Computed values

Task: estimate the r2SCAN+rVV10 result for a (10-10) slab in vacuum with 6 cation layers cleaved from bulk wurtzite GaN (space group P6_3mc) (2×1 lateral cell (33 Å²), no adsorbates, 1 substitutional Y at Ga sites, dopants in cation layer 1 from the surface) (remark: this method missed its lab check).
Answer: segregation energy of Y dopants from mid-film sites (negative if energetically favourable) -1.246 eV per Y